First-principles data

[transition-state theory on optB88-vdW//r²SCAN+rVV10 (no better than guessing on published processes)] bare TiN(100) against amorphous SiO₂ terminated by 4.1 OH per nm², initial uptake of MoCl5 after the inhibitor trimethoxy(phenyl)silane (100 Pa; a layer with a one-molecule gap in each cell wherever it stays), gas-phase precursor at a pressure of 10 Pa (remark: r2SCAN+rVV10 missed its lab check on sticking probabilities; first steps on ideal surfaces, not a film's selectivity; one patch of a glass that a learned potential made; the slab has a lower form; this approach missed its lab check on selectivity): base-10 logarithm of the TiN(100)-to-SiO₂ uptake rate ratio at 250 °C = 3.1